| Compound | Symmetry | Case | Functional | Remark | Result |
|---|---|---|---|---|---|
| Zn2SnO4 (P4122) with Hf on 6.25% of the Zn sites (1.5×10²¹ cm⁻³) | - | periodic array of neutral dopants, site beside 6 O, at the undoped r2SCAN lattice, site symmetry 2, no spin-orbit coupling | HSE06 on r²SCAN geometries | not checked against measurements; another form is close in energy, and other methods may prefer it | free-electron-to-donor ratio n/ND 2 |
| bixbyite indium(III) oxide | - | N–Ti defect pair (NO–TiIn), charge +1, spin 1/2, on the In site with 6 O at a mean 2.19 Å, about C1 symmetry, nucleus: Ti with 5 O at 1.90 to 2.19 Å and 1 N at 2.02 Å, part of the defect, 2.02 Å from the atom with the most spin | DD-PBE0 on HSE06 geometries | transition-metal guests' couplings missed their lab check; this charge is never the stable one | isotropic part of the ⁴⁷Ti hyperfine tensor 5.16 MHz; ⁴⁷Ti anisotropic hyperfine coupling b (A∥ = a + 2b) 0.13 MHz |
| 4H-silicon carbide | No. 186 | Rh at the Si position (RhSi), 4H polytype, charge 0, spin 1/2, on the hexagonal site of Si, about Cs symmetry, nucleus: C with 4 Si at 1.88 to 1.89 Å, 4.77 Å from the atom with the most spin, mean of 2 alike | r²SCAN on HSE06 geometries | in a test radical the isotropic part was over 25% off the all-electron value | ¹³C Fermi contact term a 13.0 MHz; ¹³C anisotropic hyperfine parameter b (A∥ = a + 2b) 1.48 MHz |
| amorphous phase of In-Ga-Zn-O with 2:1:2 cation stoichiometry | - | O atom (bonded to 1 In, 1 Ga and 2 Zn; to 1 Ga and 2 Zn without the defect; 2.94 Å from the defect) at two interstitial H from a split H2 (charge 0; as one H on metal and a hydroxyl; the metals nearest to either H are Zn at 1.6 Å, In at 2.7 Å, In at 2.8 Å, Zn at 2.8 Å and In at 3.1 Å) | HSE06 on r²SCAN geometries | such values missed their lab check; a learned potential made the glass | C_Q(¹⁷O) -2.38 MHz |
| hydroxylated α-Al2O3(0001) (15.3 bridging OH/nm²) | - | C atom (bonded to 2 H, O and C; C-O 1.40 Å, C-C 1.52 Å) of intact adsorbed Ti(OEt)4, coverage 0.73 × 10¹⁴ cm⁻² | r²SCAN+rVV10 | - | r(C-H) 1.10 Å; vertical position with respect to the top non-H surface atom prior to adsorption 5.5 Å |
| polar o-HfO2 co-doped on the cation sublattice with Mg (6.25%) and Mo (6.25%) | - | at zero stress, single quasirandom Hf28Mg2Mo2O64 supercell without domain walls, tensor axes: 1 long axis, 3 along P (P = 0 in fluorite) | HSE06 | not checked against measurements | d33 piezoelectric coefficient -2.4 pm/V; d31 piezoelectric coefficient -11.6 pm/V; d32 piezoelectric coefficient -1.4 pm/V; d15 piezoelectric coefficient -7.7 pm/V; d24 piezoelectric coefficient 6.0 pm/V; thin-film piezoelectric coefficient d33,f along c, substrate-clamped -4.64 pm/V |
| AlH(CH3)2* → AlH(CH3)* + CH3* step on a mixed Al/Sc-terminated Al3Sc(111) slab carrying 2.5 co-adsorbed acac per nm² | - | 2.03 nm² cell, acac: acetylacetonate | harmonic transition-state theory on r²SCAN+rVV10//rev-vdW-DF2 | the same calculation in rev-vdW-DF2 missed its lab check on clean surfaces' barriers | log10 kf(200 °C) in s⁻¹ 8.3; log10 kf(300 °C) in s⁻¹ 9.0; log10 kf(400 °C) in s⁻¹ 9.5; 300 °C reverse rate constant per site at unit coverages, log10(k/s⁻¹) 3.8; log10 of the unblocked reaction probability per gas-surface encounter at 300 °C (no blocking by the layer) 0.0 |
| the reaction PtF6(g) + 6 CH3CH2I(g) + 3 H2(g) → Pt(s) + 6 C2H4(g) + 6 HF(g) + 6 HI(g) | - | - | CCSD(T) with measured sublimation enthalpies | - | ΔHr at 298 K -6.01 eV |
| encounter complex of the gas-phase oxidative addition Ir(Me-amd)(CO) + HI -> IrH(Me-amd)I(CO) | - | singlet; Me-amd: N,N'-dimethylacetamidinate | PBE0-D3(BJ)//ωB97X-D3(BJ) | not checked against measurements | enthalpy change from the free reactants at 298 K -118.3 kJ mol⁻¹ |
| silicon at the coincidence-lattice interface between the (111) face of Ir and the (001) face of TiN | - | one solute atom per 1.02 nm², with TiN strained 3.6% and 0.3% to fit a 16:11 surface-cell match at 4.3° rotation | PBEsol | the same calculation in r2SCAN missed its lab check; an idealized interface, with no sites tried inside the TiN | free-surface minus interface segregation energy per solute atom (Rice-Wang, negative = embrittling), with the solute on the TiN fracture surface 1.86 eV |
| NbB2 (niobium diboride) | No. 191 | Cr diffusion by exchange with a vacancy, substitutional on the Nb site, paired with V_Nb | r2SCAN | not checked against measurements; the ideal crystal is unstable in this method; activation energies built on it missed their lab check | migration energy in the (001) plane 5.43 eV; upper limit on the migration energy for diffusion in all three dimensions 8.25 eV; highest saddle-point energy for solute jumps, relative to the most stable solute–vacancy pair 2.81 eV |
| clean Al(111) | - | ordered monolayer of the sulfonic acid C10H5F17O3S (R-SO3H → RSO3* + ½ H2, R = 1H,1H,2H,2H-perfluorodecyl), molecules packed at 3.63 per nm², 1 to a cell | r²SCAN+rVV10 on rev-vdW-DF2 geometries | not checked against measurements; a thicker slab binds a little more weakly | reaction energy per molecule relative to the uncoated surface and gas-phase molecules (negative = favorable) -3.03 eV |
| wurtzite gallium(III) nitride | - | As–Mn defect pair (AsN–MnGa), charge 0, spin 2, about C3v symmetry, nucleus: N with 3 Ga at 1.92 to 1.93 Å and 1 Mn at 1.99 Å, 1.99 Å from the atom with the most spin, mean of 3 alike | r²SCAN on HSE06 geometries | - | ¹⁴N quadrupole coupling constant e²qQ/h -1.15 MHz; Voronoi atomic spin population ρ 0.064 electrons |
| hydroxylated (001) face of monoclinic-phase HfO2 bearing 7.6 bridging OH groups per square nanometer | - | intact adsorbed HfCp(NMe2)3, coverage 0.95 × 10¹⁴ cm⁻² | r²SCAN on r²SCAN+rVV10 geometries | partly dissociated, with a bond stretched by over 18%; at best metastable, as a reacted form is lower | ΔVL on adsorption with respect to the adsorbate-free substrate -0.34 eV |
| amorphous phase of In-Ga-Zn-O with 4:2:3 cation stoichiometry | - | H atom (neighbours Ga at 1.58 Å (which has 3 O); nearest O at 2.52 and 2.66 Å) at an O vacancy with one H 3.4 Å away (charge -1; as H on metal; the missing O was bonded to 1 In, 1 Ga and 2 Zn; the metals nearest to the vacant site are In at 1.4 Å, In at 2.1 Å, In at 2.1 Å, Zn at 3.0 Å and Ga at 3.4 Å) | LAK on r²SCAN geometries | such values missed their lab check, which had only other elements; a learned potential made the glass; metals trap two of the electrons, and in HSE06 such forms are almost never as stable as charge +1 | ²H quadrupole coupling C_Q (eQV_zz/h) 0.069 MHz; quadrupolar asymmetry 0.05 |
| In-Ga-O in the amorphous phase (In:Ga at. ratio 1:5) | - | Ga atom (bonded to 4 O; to 5 O without the defect; 2.15 Å from the defect) at an O vacancy holding one H (charge +1; as H on metal; the missing O was bonded to 3 Ga; nearest metals Ga at 1.8 Å, Ga at 2.0 Å, Ga at 2.1 Å, Ga at 3.1 Å and Ga at 3.6 Å) | r2SCAN | not checked against measurements; a learned potential made the glass; without the cell's charged background, about 0.2 eV higher per unit of positive charge; with the core hole its sign may differ | initial-state Ga 1s core-level shift (CLS) from the mean Ga binding energy in the defect-free film 0.06 eV; initial-state Ga 1s core-level shift (CLS) from the same atom's binding energy in the pristine structure -0.07 eV |
| water-induced In–P bond scission in aqueous In(OH)2(H2O)-PH2 (a molecular model of InP) | - | 6 extra explicit H2O, pure water, hydrolysis reaction | ωB97M-V/C-PCM//B3LYP-D4 | this method missed its lab check; the change with temperature is unreliable; the metal has fewer neighbors than in many solids, so may react far more easily than its film; the metal may hold too few waters; ωB97M-V's barriers on metals are below measured ones | common logarithm of the transition-state theory (TST) rate per bond per second in pure water at 80 °C -3.4; common logarithm of the transition-state theory (TST) rate per bond per second in pure water at 160 °C -0.3 |
| HfSiO4 | I41/amd | P on Si's site next to interstitial H, charge -1, spin 1/2, about C1 symmetry, nucleus: O with 1 Si at 1.63 Å and 2 Hf at 2.12 to 2.27 Å, 3.17 Å from the atom with the most spin | HSE06 | this charge is never the stable one | oxygen-17 hyperfine interaction tensor eigenvalue closest to zero -15.9 MHz; ¹⁷O A-tensor eigenvalue of intermediate magnitude -16.0 MHz; ¹⁷O principal hyperfine coupling constant (largest in magnitude) -25.3 MHz; A_iso^core(¹⁷O) 2.06 MHz |
| amorphous In-Zn oxide (In:Zn = 2:1) | - | O atom (bonded to 3 In and 1 Zn; 2.81 Å from the defect) at interstitial H (charge -1; as a hydroxyl; nearest metals Zn at 2.5 Å, In at 2.5 Å, Zn at 2.5 Å, In at 2.9 Å and Zn at 3.1 Å) | r2SCAN | such values missed their lab check; a learned potential made the glass; it may ionize in a larger cell; metals trap two of the electrons, and in HSE06 such forms are almost never as stable as charge +1 | C_Q(¹⁷O) 3.25 MHz; quadrupolar asymmetry 0.72 |
| α-cristobalite SiO2(101) surface with 4.9 single silanol groups per nm² | - | band of the O-H stretch of OH bonded to Hf and Si (one mode per cell) at the reacting site after the step O-H* + Hf(NEt2)4 → O-Hf(NEt2)3* + HNEt2, simulation cell of 1.6 nm² | r²SCAN+rVV10 | the product may have lower forms | average length of the stretching bonds 0.968 Å; axial component of the bond's Cartesian interatomic force constant 46.4 eV/Å² |
| amorphous phase of In-Ga-Zn-O with 1:1:2 cation stoichiometry | - | O atom (bonded to 2 In, 1 Ga and 1 Zn; 2.93 Å from the defect) at an O vacancy (charge +2; the missing O was bonded to 2 In and 2 Zn; nearest metals Zn at 2.3 Å, In at 2.3 Å, In at 2.3 Å, Zn at 2.8 Å and Zn at 3.2 Å) | r2SCAN | such values missed their lab check; a learned potential made the glass | C_Q(¹⁷O) -2.04 MHz; quadrupolar asymmetry 0.78 |
| aqueous cleavage of the Ge-Ge bond of Ge(OGeH3)3-GeH3 (a cluster model of germanium under its native oxide) by HF | - | 3 additional explicit water molecules, 1 M etchant, associative mechanism | ωB97M-V/C-PCM//B3LYP-D4 | this method missed its lab check; the change with temperature is unreliable; ωB97M-V's barriers for Ge and SiGe are far above those from measured etch rates | common logarithm of the transition-state theory (TST) rate per bond per second in 1 molar etchant at 80 °C -13.9 |
| a free-standing (210) film of 4 cation layers cut from brookite (Pbca) TiO2 | - | indexed on a 9.2 × 5.4 × 5.1 Å cell, with 4 HF taken up on each face per 73 Å² cell | one-shot HSE06 on r²SCAN+rVV10 orbitals and geometries | not checked against measurements; sensitive to the arrangement of H | ionisation energy minus that of the adsorbate-free film (taken from the bulk valence band edge, mean of both sides) 0.23 eV |
| Si-H/NH-terminated β-Si3N4(0001) at 6.0 and 6.0 nm⁻² respectively | - | etch step (*N)2(*NH)SiH + HF(g) + H2O(g) → (*N)2SiHF···*NH2 + H2O(g) (HF adding across the Si-N back bond (to *NH), with H2O as the proton's relay), in-plane cell area of 1.50 nm² | HSE06-D3(BJ)//r²SCAN+rVV10 | r2SCAN+rVV10 missed its lab check on barriers; a lower path may exist | energy barrier from the adsorbed reactants to the transition state 1.23 eV; transition-state energy minus the sum of the isolated reactant energies 0.27 eV; Ea,rev (from adsorbed products) 0.54 eV |
| ordered Hf0.5Zr0.5O2 | No. 7 | Sc–Ta defect pair (ScHf–TaHf), polar orthorhombic phase, Hf and Zr in alternate (001) planes, charge -1, spin 1/2, about C1 symmetry, nucleus: Ta with 7 O at 2.04 to 2.28 Å, part of the defect and with the most spin | HSE06 | transition-metal guests' couplings missed their lab check; much of the isotropic part may be the PAW potential's error; the PAW potential made test molecules' isotropic parts too large; the orbital term is left out, and may be large; the isotropic part lacks core polarization; in a test radical the isotropic part was over 25% off the all-electron value | isotropic hyperfine coupling constant of ¹⁸¹Ta -466 MHz |
| In-Ga-O in the amorphous phase (In:Ga at. ratio 1:2) | - | H atom (neighbours Ga at 1.55 Å (which has 4 O); nearest O at 2.75 and 2.82 Å; H at 2.13 Å) at an O vacancy holding two H (charge +2; as one H on metal and a hydroxyl; the missing O was bonded to 2 In and 1 Ga; nearest metals Ga at 1.9 Å, In at 2.7 Å, Ga at 3.0 Å, Ga at 3.2 Å and In at 3.4 Å) | HSE06 on r²SCAN geometries | such values missed their lab check, which had only other elements; a learned potential made the glass | ²H quadrupole coupling C_Q (eQV_zz/h) 0.075 MHz; quadrupolar asymmetry 0.04 |
| AlN(10-10), with one OH on each top Al and one H on each top N | - | Cl atom (bonded to Si; one of 4 alike) of intact adsorbed SiCl4, coverage 1.08 per nm² | r²SCAN ΔSCF on r²SCAN+rVV10 geometries | not checked against measurements; the surface is metastable, as it has a lower form; at best metastable, as a reacted form is lower | Cl 2p3/2 core-electron binding energy shift (ΔCEBE) relative to Cl bound to Si in an isolated SiCl4 molecule -3.56 eV; initial-state contribution to the Cl 2p3/2 core-level shift relative to Cl bonded to Si in gas-phase SiCl4 -2.40 eV; electronic relaxation part of the chlorine 2p3/2 XPS shift, referenced to Cl attached to Si in SiCl4 vapour -1.16 eV |
| magnesium and niobium co-doped HfO2, antipolar orthorhombic phase (Pbca), at 6.25% and 12.5% of cation sites, respectively | - | zero external stress, random alloy modelled by one Hf26Nb4Mg2O64 SQS | r²SCAN+rVV10 | - | average effective coordination number of O 3.4; average bond distance of O to its bonded neighbors 2.115 Å |
| a-CaMgSi2O6 | - | one H2O molecule, at the migration bottleneck of one glass model, centred 1.51 Å from the nearest atom before gas insertion, tightest contact 1.24 Å from guest H to host O | transition-state theory on r²SCAN+rVV10 | not checked against measurements; a learned potential made the glass; bonds of the glass change; may hold only below about 10^-7 Pa; for the intact gas, which may also react with the glass; the gas reacts beyond the saddle; a lower path may be missing; uncertain by an order of magnitude or more; a real film may be far more permeable | log10 of that cell's dilute-gas permeability in mol/(m s Pa) at 25 °C -28.6 |
| 2H-MoS2 (P63/mmc) with Sn on 4.17% of the Mo sites (7.7×10²⁰ cm⁻³) | - | bulk layered crystal, periodic array of neutral dopants, at the undoped r2SCAN+rVV10 lattice, site symmetry mm2, no spin-orbit coupling | TASK on r²SCAN+rVV10 geometries | not checked against measurements; another form is close in energy, and other methods may prefer it; its carriers are neither clearly free nor bound | dopant-induced energy shift of the lowest level arising from conduction-band-edge splitting in the majority-spin channel -0.411 eV; fraction of the majority-spin conduction-band-edge spectral weight in the lowest of its split levels 7 %; doping-induced shift of the second-lowest sublevel of the split conduction band edge (majority spin) -0.203 eV; spectral weight of the second-lowest level into which the conduction band edge splits, majority spin 12 %; doping shift of the third-lowest level of the split conduction-band edge in the majority-spin channel -0.124 eV; majority-spin spectral weight of the third-lowest split conduction-band-edge level 18 % |
| added carbon atom in amorphous W64B20N16 | - | in one cell, at the most stable site, with nearby atoms B 1.63, W 2.22, W 2.23, W 2.28, W 2.32, W 2.33, W 2.33 Å away, without zero-point energy | PBEsol on rescaled r²SCAN geometries | not checked against measurements; a site's energy may be too low, if the glass itself settled; a most stable site has a host atom moved to another place, and a lower one may have been missed; a learned potential made the glass | ΔE_sol per atom at the most stable site, referenced to diamond -0.47 eV |
| SiH3N(CH3)2 adsorbed on Si-terminated tetragonal WSi2(112) precovered with 8.0 Cl per nm² | - | 1.24 nm² cell | rev-vdW-DF2 | this method missed its lab check on clean surfaces; the surface itself rearranges; the layer has a lower arrangement that the search missed; may include a further rebuilding of the surface; it binds differently on the clean surface | change in E_ads with respect to the pristine surface (positive = less strongly bound) 0.89 eV |